[ωB97X-D3(BJ)] the gas-phase ligand exchange SiH2Br2 + AlH3 → SiH3Br + AlH2Br: reaction entropy at 298 K and 1 bar = 10.1 J/(mol K), zero-point contribution to the reaction enthalpy = 5.1 kJ/mol